Calculated properties

| crystal | space group | case | method | result |
|---|---|---|---|---|
| AlLaSiO | No. 186 | under an applied pressure of 2.5 GPa | HSE06 | V/N 19.2 Å³ per atom |
| HgAsSb | No. 156 | - | LDA | c44 33.32 GPa; ν_H 0.332; polycrystalline longitudinal sound velocity 3.299 km/s; isotropic aggregate V_S 1.654 km/s; Θ_D (elastic) 192.1 K |